compound  symmetry  method  E_f [eV per atom]
intermetallic TiRuAuSn  I-4m2  LAK  -0.18